Relaxed structures from a DFT study of MoOCl4 adsorbed on Si-terminated Mo3Si(110) precovered with 8.9 Si per nm²

They can include metastable forms and reference structures, such as a clean host or a free molecule. Learned potentials proposed many of the starting structures, and made any amorphous part.

A slab (Cl4Mo49OSi36, net moment 1.8 μB), relaxed in rev-vdW-DF2 with the first 32 atoms held:
90
Lattice="11.9807 0 0 -3.9936 11.2955 0 0 0 25" pbc="T T F"
Si 5.99 0 6
Si 9.984 1.412 6
Si 1.997 2.824 6
Si 5.99 4.236 6
Si -1.997 5.648 6
Si 1.997 7.06 6
Si 5.99 8.472 6
Si -1.997 9.884 6
Mo 0.499 0.706 6.865
Mo 3.494 0.706 6.865
Mo -0.499 3.53 6.865
Mo 8.486 3.53 6.865
Mo 4.493 6.354 6.865
Mo 7.488 6.354 6.865
Mo 0.499 9.178 6.865
Mo 3.494 9.178 6.865
Mo 7.987 0.706 7.729
Mo 5.99 2.118 7.729
Mo 3.994 3.53 7.729
Mo 1.997 4.942 7.729
Mo 0 6.354 7.729
Mo -1.997 7.766 7.729
Mo 7.987 9.178 7.729
Mo 5.99 10.589 7.729
Mo 1.498 2.118 8.594
Mo 10.483 2.118 8.594
Mo 6.489 4.942 8.594
Mo 9.485 4.942 8.594
Mo 2.496 7.766 8.594
Mo 5.491 7.766 8.594
Mo -1.498 10.589 8.594
Mo 1.498 10.589 8.594
Si 4.002 1.405 9.438
Si -0.008 4.239 9.45
Si 3.992 5.656 9.444
Si 7.978 7.063 9.442
Si -0.006 8.47 9.434
Si 3.988 9.88 9.444
Si -3.992 11.294 9.44
Si 7.998 2.818 9.451
Mo 9.452 0.665 10.324
Mo 6.542 0.761 10.312
Mo 5.489 3.463 10.294
Mo 2.519 3.59 10.288
Mo 1.449 6.308 10.32
Mo -1.484 6.389 10.333
Mo -2.546 9.134 10.313
Mo 6.52 9.227 10.321
Mo 2.014 0.735 11.121
Mo 0.009 2.12 11.136
Mo 9.979 3.545 11.137
Mo 7.984 4.938 11.108
Mo 5.971 6.326 11.138
Mo -0.012 10.593 11.131
Mo 3.997 7.756 11.156
Mo 1.989 9.164 11.152
Mo 4.45 2.053 12.063
Mo 0.333 4.885 12.142
Mo 3.513 5.017 12.073
Mo 8.424 7.631 12.122
Mo -0.431 7.886 12.081
Mo 4.397 10.456 12.114
Mo 7.556 10.724 12.132
Mo 7.667 2.204 12.225
Si 6.029 0.129 12.702
Si 2.081 2.962 12.732
Si 5.892 4.111 12.736
Si 10.049 1.41 12.764
Si 1.908 6.925 12.779
Si 6.079 8.584 12.778
Si -2.077 9.786 12.759
Si 9.921 5.637 12.853
Si 0.952 0.91 13.642
Si 7.104 6.132 13.638
Si 0.728 9.546 13.645
Si 3.379 0.406 13.661
Si -0.364 3.049 13.722
Si 4.676 6.621 13.661
Si 3.24 8.794 13.666
Si 8.236 3.968 13.941
Si 8.129 0.669 14.175
Si -0.09 6.354 14.293
Si -2.088 7.77 14.292
Si 6.17 10.676 14.305
O 7.322 0.625 15.624
Cl 4.801 3.266 15.985
Cl 8.135 3.505 16.215
Mo 6.307 1.741 16.744
Cl 4.683 0.143 17.088
Cl 6.962 1.93 18.889

A slab (Cl4Mo49OSi36, net moment 2.5 μB), relaxed in rev-vdW-DF2 with the first 32 atoms held:
90
Lattice="11.9807 0 0 -3.9936 11.2955 0 0 0 25" pbc="T T F"
Si 5.99 0 6
Si 9.984 1.412 6
Si 1.997 2.824 6
Si 5.99 4.236 6
Si -1.997 5.648 6
Si 1.997 7.06 6
Si 5.99 8.472 6
Si -1.997 9.884 6
Mo 0.499 0.706 6.865
Mo 3.494 0.706 6.865
Mo -0.499 3.53 6.865
Mo 8.486 3.53 6.865
Mo 4.493 6.354 6.865
Mo 7.488 6.354 6.865
Mo 0.499 9.178 6.865
Mo 3.494 9.178 6.865
Mo 7.987 0.706 7.729
Mo 5.99 2.118 7.729
Mo 3.994 3.53 7.729
Mo 1.997 4.942 7.729
Mo 0 6.354 7.729
Mo -1.997 7.766 7.729
Mo 7.987 9.178 7.729
Mo 5.99 10.589 7.729
Mo 1.498 2.118 8.594
Mo 10.483 2.118 8.594
Mo 6.489 4.942 8.594
Mo 9.485 4.942 8.594
Mo 2.496 7.766 8.594
Mo 5.491 7.766 8.594
Mo -1.498 10.589 8.594
Mo 1.498 10.589 8.594
Si 4 1.407 9.436
Si 7.997 2.813 9.437
Si -0.006 4.243 9.438
Si 3.985 5.654 9.435
Si 7.983 7.065 9.44
Si 7.987 11.289 9.444
Si -0.009 8.481 9.451
Si 4.003 9.871 9.454
Mo 9.483 0.639 10.335
Mo 6.547 0.75 10.322
Mo 5.478 3.473 10.28
Mo 2.511 3.586 10.283
Mo 1.444 6.306 10.323
Mo -1.49 6.413 10.333
Mo -2.573 9.14 10.324
Mo 6.559 9.218 10.341
Mo 1.996 0.731 11.105
Mo 0.004 2.108 11.116
Mo 9.985 3.533 11.109
Mo 7.98 4.95 11.105
Mo 5.984 6.325 11.099
Mo 0.007 10.614 11.146
Mo 3.984 7.74 11.152
Mo 1.994 9.176 11.184
Mo 4.474 2.053 12.054
Mo 7.641 2.224 12.13
Mo 0.35 4.839 12.139
Mo 3.515 5.007 12.057
Mo -0.419 7.912 12.119
Mo 4.405 10.446 12.127
Mo 8.451 7.598 12.259
Mo 7.52 10.736 12.34
Si 2.098 2.9 12.723
Si 5.894 4.161 12.719
Si 6.061 8.504 12.716
Si -2.071 9.838 12.685
Si 6.085 0.159 12.792
Si 9.991 1.464 12.764
Si 9.979 5.6 12.772
Si 1.893 6.896 12.796
Si 3.36 0.457 13.629
Si 4.657 6.598 13.632
Si -0.243 2.931 13.734
Si 8.25 4.114 13.719
Si 3.251 8.76 13.669
Si 0.703 9.597 13.678
Si 0.965 0.779 13.927
Si 7.073 6.275 13.897
Si -1.879 7.69 14.2
Si 5.833 10.717 14.218
Si 7.985 0.923 14.293
Si -0.043 6.153 14.304
O -2.059 8.501 15.607
Mo 8.085 9.119 15.972
Cl 7.296 6.79 16.142
Cl 0.806 0.174 16.167
Cl 5.65 9.807 16.2
Cl 8.196 9.054 18.262

A slab (Cl4Mo49OSi36, net moment 1.8 μB), relaxed in rev-vdW-DF2 with the first 32 atoms held:
90
Lattice="11.9807 0 0 -3.9936 11.2955 0 0 0 25" pbc="T T F"
Si 5.99 0 6
Si 9.984 1.412 6
Si 1.997 2.824 6
Si 5.99 4.236 6
Si -1.997 5.648 6
Si 1.997 7.06 6
Si 5.99 8.472 6
Si -1.997 9.884 6
Mo 0.499 0.706 6.865
Mo 3.494 0.706 6.865
Mo -0.499 3.53 6.865
Mo 8.486 3.53 6.865
Mo 4.493 6.354 6.865
Mo 7.488 6.354 6.865
Mo 0.499 9.178 6.865
Mo 3.494 9.178 6.865
Mo 7.987 0.706 7.729
Mo 5.99 2.118 7.729
Mo 3.994 3.53 7.729
Mo 1.997 4.942 7.729
Mo 0 6.354 7.729
Mo -1.997 7.766 7.729
Mo 7.987 9.178 7.729
Mo 5.99 10.589 7.729
Mo 1.498 2.118 8.594
Mo 10.483 2.118 8.594
Mo 6.489 4.942 8.594
Mo 9.485 4.942 8.594
Mo 2.496 7.766 8.594
Mo 5.491 7.766 8.594
Mo -1.498 10.589 8.594
Mo 1.498 10.589 8.594
Si 4.002 1.405 9.438
Si -0.008 4.239 9.45
Si 3.992 5.656 9.444
Si 7.977 7.063 9.442
Si -0.006 8.47 9.434
Si 3.988 9.88 9.444
Si -3.992 11.294 9.44
Si 7.998 2.818 9.451
Mo 9.452 0.665 10.324
Mo 6.542 0.761 10.312
Mo 5.489 3.463 10.294
Mo 2.519 3.59 10.288
Mo 1.449 6.308 10.32
Mo -1.484 6.39 10.333
Mo -2.546 9.134 10.313
Mo 6.52 9.227 10.321
Mo 2.014 0.735 11.121
Mo 0.009 2.12 11.136
Mo 9.979 3.545 11.138
Mo 7.984 4.938 11.108
Mo 5.971 6.326 11.139
Mo -0.011 10.593 11.131
Mo 3.997 7.756 11.157
Mo 1.989 9.164 11.152
Mo 4.451 2.053 12.063
Mo 0.334 4.885 12.142
Mo 3.513 5.017 12.074
Mo 8.424 7.631 12.123
Mo -0.431 7.886 12.081
Mo 4.397 10.455 12.114
Mo 7.555 10.724 12.132
Mo 7.667 2.204 12.225
Si 6.029 0.129 12.701
Si 2.081 2.961 12.733
Si 5.892 4.111 12.737
Si 10.049 1.409 12.764
Si 1.908 6.926 12.779
Si 6.079 8.583 12.778
Si -2.077 9.786 12.759
Si 9.922 5.637 12.853
Si 0.951 0.91 13.643
Si 7.104 6.131 13.639
Si 0.728 9.545 13.646
Si 3.379 0.406 13.661
Si -0.364 3.05 13.721
Si 4.676 6.621 13.661
Si 3.24 8.794 13.667
Si 8.238 3.968 13.939
Si 8.13 0.669 14.176
Si -0.09 6.354 14.293
Si -2.088 7.77 14.291
Si 6.17 10.676 14.305
O 7.323 0.623 15.625
Cl 4.798 3.26 15.99
Cl 8.134 3.504 16.215
Mo 6.309 1.739 16.746
Cl 4.688 0.138 17.093
Cl 6.965 1.93 18.89

A slab (Cl4Mo49OSi36), relaxed in rev-vdW-DF2 with the first 32 atoms held:
90
Lattice="11.9807 0 0 -3.9936 11.2955 0 0 0 25" pbc="T T F"
Si 5.99 0 6
Si 9.984 1.412 6
Si 1.997 2.824 6
Si 5.99 4.236 6
Si -1.997 5.648 6
Si 1.997 7.06 6
Si 5.99 8.472 6
Si -1.997 9.884 6
Mo 0.499 0.706 6.865
Mo 3.494 0.706 6.865
Mo -0.499 3.53 6.865
Mo 8.486 3.53 6.865
Mo 4.493 6.354 6.865
Mo 7.488 6.354 6.865
Mo 0.499 9.178 6.865
Mo 3.494 9.178 6.865
Mo 7.987 0.706 7.729
Mo 5.99 2.118 7.729
Mo 3.994 3.53 7.729
Mo 1.997 4.942 7.729
Mo 0 6.354 7.729
Mo -1.997 7.766 7.729
Mo 7.987 9.178 7.729
Mo 5.99 10.589 7.729
Mo 1.498 2.118 8.594
Mo 10.483 2.118 8.594
Mo 6.489 4.942 8.594
Mo 9.485 4.942 8.594
Mo 2.496 7.766 8.594
Mo 5.491 7.766 8.594
Mo -1.498 10.589 8.594
Mo 1.498 10.589 8.594
Si 4.003 1.412 9.43
Si 7.989 2.82 9.443
Si 3.99 5.657 9.448
Si 3.997 9.869 9.445
Si -3.985 11.292 9.443
Si -0.01 4.248 9.453
Si 7.981 7.062 9.457
Si -0.002 8.47 9.452
Mo 6.541 0.738 10.318
Mo 9.472 0.671 10.311
Mo 5.476 3.465 10.294
Mo 2.505 3.603 10.291
Mo 1.436 6.32 10.335
Mo -1.481 6.414 10.328
Mo -2.538 9.126 10.317
Mo 6.534 9.214 10.332
Mo 2.015 0.748 11.114
Mo 0.016 2.137 11.141
Mo 9.978 3.518 11.126
Mo 7.957 4.925 11.136
Mo 5.973 6.331 11.139
Mo 1.975 9.191 11.144
Mo -0.019 10.604 11.101
Mo 3.984 7.741 11.159
Mo 4.446 2.027 12.063
Mo 3.507 4.996 12.075
Mo 4.427 10.481 12.086
Mo 7.552 10.743 12.134
Mo 7.654 2.15 12.181
Mo 0.322 4.94 12.225
Mo 8.449 7.627 12.233
Mo -0.437 7.912 12.156
Si 6.026 0.111 12.744
Si 2.089 2.952 12.74
Si 5.887 4.072 12.739
Si 9.891 5.59 12.717
Si -2.066 9.837 12.71
Si 10.058 1.426 12.775
Si 1.941 6.97 12.8
Si 6.094 8.588 12.81
Si 3.505 8.784 13.547
Si 0.981 0.913 13.646
Si 4.706 6.55 13.644
Si 3.451 0.35 13.685
Si -0.344 3.05 13.743
Si 8.3 3.982 13.749
Si 7.076 6.132 13.681
Si 0.842 9.519 13.68
Si 8.155 0.692 14.171
Si -0.231 6.217 14.3
Si -2.091 7.63 14.274
Si 6.211 10.729 14.307
Mo 2.05 7.946 15.36
O 0.909 6.44 15.528
Cl -2.439 8.691 16.044
Cl 7.312 0.788 16.06
Cl 0.956 9.536 16.632
Cl 3.876 8.022 16.764

A slab (Cl4Mo49OSi36, net moment 2.5 μB), relaxed in rev-vdW-DF2 with the first 32 atoms held:
90
Lattice="11.9807 0 0 -3.9936 11.2955 0 0 0 25" pbc="T T F"
Si 5.99 0 6
Si 9.984 1.412 6
Si 1.997 2.824 6
Si 5.99 4.236 6
Si -1.997 5.648 6
Si 1.997 7.06 6
Si 5.99 8.472 6
Si -1.997 9.884 6
Mo 0.499 0.706 6.865
Mo 3.494 0.706 6.865
Mo -0.499 3.53 6.865
Mo 8.486 3.53 6.865
Mo 4.493 6.354 6.865
Mo 7.488 6.354 6.865
Mo 0.499 9.178 6.865
Mo 3.494 9.178 6.865
Mo 7.987 0.706 7.729
Mo 5.99 2.118 7.729
Mo 3.994 3.53 7.729
Mo 1.997 4.942 7.729
Mo 0 6.354 7.729
Mo -1.997 7.766 7.729
Mo 7.987 9.178 7.729
Mo 5.99 10.589 7.729
Mo 1.498 2.118 8.594
Mo 10.483 2.118 8.594
Mo 6.489 4.942 8.594
Mo 9.485 4.942 8.594
Mo 2.496 7.766 8.594
Mo 5.491 7.766 8.594
Mo -1.498 10.589 8.594
Mo 1.498 10.589 8.594
Si 4.003 1.406 9.436
Si 7.992 2.815 9.439
Si -0.007 4.247 9.438
Si 3.987 5.652 9.437
Si 7.986 7.063 9.442
Si -3.99 11.293 9.438
Si -0.007 8.484 9.453
Si 4.001 9.875 9.452
Mo 9.475 0.648 10.333
Mo 6.546 0.753 10.328
Mo 5.477 3.472 10.285
Mo 2.51 3.588 10.281
Mo 1.441 6.309 10.325
Mo -1.493 6.418 10.332
Mo -2.562 9.135 10.333
Mo 6.564 9.217 10.32
Mo 2.005 0.734 11.102
Mo 0.009 2.112 11.108
Mo 9.984 3.526 11.107
Mo 7.982 4.947 11.117
Mo 5.991 6.328 11.107
Mo 3.988 7.742 11.147
Mo 2.001 9.18 11.185
Mo 0.01 10.614 11.152
Mo 4.47 2.048 12.059
Mo 7.637 2.22 12.149
Mo 0.346 4.838 12.138
Mo 3.515 5.01 12.055
Mo -0.411 7.907 12.122
Mo 4.416 10.443 12.123
Mo 7.527 10.761 12.242
Mo 8.455 7.614 12.31
Si 2.094 2.902 12.717
Si 5.887 4.157 12.722
Si 6.072 8.52 12.681
Si -2.072 9.845 12.705
Si 6.096 0.159 12.801
Si 9.991 1.464 12.767
Si 9.976 5.588 12.758
Si 1.902 6.905 12.794
Si 3.316 0.467 13.641
Si 4.633 6.603 13.632
Si -0.259 2.94 13.723
Si 8.22 4.144 13.741
Si 3.292 8.754 13.679
Si 0.723 9.605 13.672
Si 0.906 0.77 13.907
Si 7.023 6.308 13.927
Si -1.873 7.622 14.196
Si 5.905 10.675 14.192
Si 8.048 0.895 14.308
Si -0.009 6.161 14.298
O 6.097 9.849 15.602
Cl 0.62 0.296 16.227
Cl 7.169 6.911 16.245
Cl -1.748 8.598 16.186
Mo 7.819 9.271 16.26
Cl 7.842 9.295 18.534
